Calculated properties

| formula | symmetry | system | functional | result |
|---|---|---|---|---|
| In₂AlAs₃ | P3m1 | - | PET-OMAD-S+D3(BJ) (machine-learned potential) | elastic constant C44 23.87 GPa; Poisson's ratio (Hill average) 0.310; Vickers hardness (empirical estimate) 4.133 GPa; longitudinal speed of sound in a polycrystal 4.371 km/s; transverse speed of sound in a polycrystal 2.293 km/s; elastic Debye temperature 259.1 K |
| Fe₂Pt₃Ni₃ | P4mm | +2% biaxial strain in the (001) plane, other dimensions held | GGA-PBE | density of states within about 0.2 eV of the Fermi level 0.845 states/eV per atom; spin polarisation near the Fermi level -53.42 %; largest spin moment on one atom 3.203 μB |
| LaLuAl₂O₆ | I4̄2m | - | GGA-PBE | calculated band gap 3.8 eV |
| TaWCo₆ | P4/mmm | -1.2% uniaxial strain along [110] | EAM (force field) | energy relative to the unstrained cell 0.605 meV/atom; uniaxial stress, positive in tension -1.415 GPa |
| MgSc₂SiO₆ | P6̄m2 | - | HSE | calculated smallest direct gap 3.368 eV |
| TaCuAl | Amm2 | at 6 GPa | AM05 | density of states within about 0.4 eV of the Fermi level 0.561 states/eV per atom |
| Ba₂GaSbO₆ | P4/mmm | - | PET-OMAD-S (machine-learned potential) | lowest optical phonon at the zone centre (negative if imaginary) 99.71 cm⁻¹ |
| Pb₄SSe₂Te | Pm | - | rev-vdW-DF2 | volume 30 Å³/atom |
| Sn₃ReS₄Se₄ | P3m1 | at 4 GPa | optB88-vdW | density of states within about 0.4 eV of the Fermi level 0.394 states/eV per atom |
| ScGa₂AlO₆ | R3 | -0.5% uniaxial strain along [11-20] | GGA-PBE | volume 10 Å³/atom |
| AlCu | P6̄m2 | +2.4% biaxial strain in the (0001) plane, other dimensions held | vdW-DF2 | density of states within about 0.2 eV of the Fermi level 0.302 states/eV per atom; energy relative to the unstrained cell 7.955 meV/atom; mean in-plane stress, positive in tension 3.544 GPa |
| BaSrOTe | P4/mmm | - | HSE06@PBE | calculated band gap 2.7 eV |